DFT results

Ba₂HgAsSb [P2₁/m, No. 11] by PET-OMat-S (machine-learned potential) -> bulk modulus 25 GPa
K2LiHgF6 [Fm-3m] by GGA-PBEsol -> bulk modulus 46 GPa